DFT results

crystal; space group; theory; remark; formation energy referenced to the Cm phases of W3MoS8 and Ta3MoS8 [meV atom⁻¹]
Ta2WMoS8; Cm, no. 8; PET-OMAD-S (machine-learned potential); doubtful: it includes the strain energy of another functional's geometry; -9.266